First-principles data

formula	space group	functional	average first-shell bond length around the Cd site [Å]
HfCd4GeO8	C2/m, no. 12	r²SCAN	2.264